First-principles data

formula, space group, system, functional, remark, result
Li2Tl2SiS6, No. 9, -, HSE06, -, formation energy -0.7 eV/atom
SnZn4SSe4, No. 160, -, rev-vdW-DF2, -, cell volume per atom 20 Å^3/atom
UPdBi2, No. 129, -, PBEsol+SOC, -, DOS near E_F (about ±0.4 eV) 1.524 states/eV per atom; largest atomic spin magnetic moment 1.696 Bohr magnetons; max. abs. orbital moment on a single atom 2.855 Bohr magnetons
LiVOsSn, F-43m, -, r2SCANh, -, cell volume per atom 15 Å^3/atom
CsNa2Cl3, No. 164, -, PET-OMAD-S (machine-learned potential), without LO-TO splitting, highest phonon wavenumber at q = 0 (without LO–TO splitting) 210 cm^-1
RaAg2SiSe4, No. 23, -, r2SCAN, -, hole effective mass m_h* harmonically averaged over directions 0.390 m₀
BaScTi2O6, No. 123, -, PBEsol, -, cell volume per atom 12 Å^3/atom
Sc6WO12, No. 148, under 1.5 GPa, M11, -, theoretical direct band gap 10.34 eV
CsNbO3 (cesium niobate), No. 160, -, r2SCAN+D3(BJ)-ATM, -, "lowest Γ-point phonon frequency excluding acoustic modes (imaginary reported as negative) 156.3 cm^-1; orientationally averaged electronic relative permittivity ε_r,∞ 4.408; long-wavelength index of refraction (isotropic average) 2.099; optical birefringence (extraordinary minus ordinary) -0.188"
In5GaSb6, C222, -, PET-MAD-S 1.6 (machine-learned potential), -, formation energy -0.2 eV/atom
Rb2NbVS4, No. 187, -, PBEsol, -, lowest Γ-point phonon frequency excluding acoustic modes (imaginary reported as negative) 55.58 cm^-1
SrCdF4, No. 63, -, r2SCAN, -, density 4.396 g/cm3; mean nearest-neighbor separation 2.266 angstrom; a 4.209 angstrom; average of the 6 shortest interatomic distances from the Cd site 2.224 angstrom
Nb7Sn, I4/mmm, -1.2% biaxial strain in the (110) plane, r2SCAN, -, theoretical bandgap energy 0.0 eV
Na3CrH6, No. 12, -, GAM, -, net magnetization 0.3 μ_B/atom
Cd2Pb3S3Se2, R-3m, -, r2SCAN+SOC, -, cell volume per atom 25 Å^3/atom
KYbBr3, No. 221, (111) plane strained biaxially by -0.75%, PBEsol, doubtful, hole effective mass m_h* harmonically averaged over directions 1.273 m₀
Au2Bi2O2SSe, No. 99, -, SevenNet-l3i5+D3(BJ) (machine-learned potential), -, lowest Γ-point phonon frequency excluding acoustic modes (imaginary reported as negative) -113.8 cm^-1
ZrCo5, No. 65, -, WC, -, net magnetization 0.9 μ_B/atom
CdInSbSe, R3m, -, SevenNet-l3i5 (machine-learned potential), -, Hill-averaged shear modulus G_H 12.86 GPa; VRH Young's modulus 34.91 GPa; elastic modulus C11 59.64 GPa; elastic modulus C12 32.76 GPa; elastic modulus C13 29.25 GPa; elastic modulus C33 64.63 GPa
HfSn2PtS8, No. 156, (0001) plane strained biaxially by +2.4%, GW (G₀W₀@HSE06), -, theoretical direct band gap 2.356 eV; median energy of optical transitions 5.580 eV
Mo2SSe3, No. 156, -, r2SCAN+rVV10, -, cell volume per atom 20 Å^3/atom
Sn4TeS7, No. 160, -, rev-vdW-DF2, -, DOS near E_F (about ±0.4 eV) 0.356 states/eV per atom
CrNi6Sb, No. 123, -, MVS, -, theoretical bandgap energy 0.0 eV
LaNbB4, No. 191, -, LDA, -, DOS near E_F (about ±0.2 eV) 0.157 states/eV per atom
TaSn3SSe7, No. 156, -, BEEF-vdW, -, DOS near E_F (about ±0.4 eV) 0.246 states/eV per atom
TaCoSi, No. 216, constrained to the WCoSi lattice, LDA, -, theoretical bandgap energy 1.2 eV
C20H16Cl4Cu4As4, P-1, -, r2SCAN+D3(BJ), doubtful: two programs disagree under rVV10, a 7.557 angstrom
Zr3TiC2Sn2, No. 156, "+3.6% strain along the [11-20] axis, no transverse cell relaxation", r2SCAN, -, mean nearest-neighbor separation 2.458 angstrom; shortest bond length from Ti to its first coordination sphere 2.178 angstrom; largest Ti–ligand distance in the first coordination shell 2.238 angstrom
ZnN6, No. 5, under 2 GPa, PBEsol, doubtful, electron effective mass m* 1.15 m₀
C5H9I4Hg2NO2, No. 1, -, LDA, -, electron effective mass m* 0.78 m₀
HgInTeI, P3m1, +0.8% biaxial strain in the (0001) plane, LDA, -, strain-induced change in total energy 0.576 meV/atom; average in-plane stress (σ_xx + σ_yy)/2 (tensile > 0) 0.345 GPa
CaPbC2O6, No. 148, -, HSE06+BSE, -, median energy of optical transitions 7.722 eV